Simulation summary

## CaSrSb$_{2}$N$_{2}$ (space group Pm)
HSE06 results
mixing enthalpy with respect to P21/m CaSbN and P21/m SrSbN: 22.15 meV per atom